{"compound": "initially bare amorphous InGaZnO4, then modified (added HF: 3.4 per nm²)", "system": "recoil ejection of F from the surface, kick along the outward normal to the F atom, which has 1 F-In bond to the surface and lies 0.90 Å below the highest atom, 1.16 nm² cell at 0 K", "method": "r2SCAN", "remark": "a learned potential made the glass; on a coarse k-mesh that may miss the band edges", "calculated band gap of the slab (before the kick) [eV]": 2.12}
{"compound": "initially clean m-HfO2(-111) carrying 3.1 added HF per nm²", "system": "recoil ejection of HfF from the surface, kick along the outward normal to the group HfF as a whole, which has 5 Hf-O bonds to the surface and whose Hf lies 2.23 Å below the highest atom, 1.31 nm² cell at 0 K", "method": "r2SCAN", "remark": "on a coarse k-mesh that may miss the band edges", "calculated band gap of the slab (before the kick) [eV]": 4.56}
{"compound": "aluminium oxide(01-11) surface", "space_group": "R-3c", "system": "corundum-type structure, 11.8 Å slab, relaxed in the 1×1 cell, a corrugated cut whose sides interlock by 0.44 Å, with O outermost on both sides", "method": "r2SCAN", "remark": "may depend on the slab's thickness; on a k-mesh that may miss the band edges", "calculated band gap of the slab (with its surface states) [eV]": 4.20}
{"compound": "α-quartz SiO2(0001) with 9.7 geminal silanols per nm², then OH replaced by Cl at 0.7 per nm²", "system": "recoil ejection of SiCl(OH) from the surface, kick along the outward normal to the group SiCl(OH) as a whole, which has 2 Si-O bonds to the surface and whose Si lies 1.60 Å below the highest atom, 1.44 nm² cell at 0 K", "method": "r2SCAN", "remark": "on a coarse k-mesh that may miss the band edges", "calculated band gap of the slab (before the kick) [eV]": 6.30}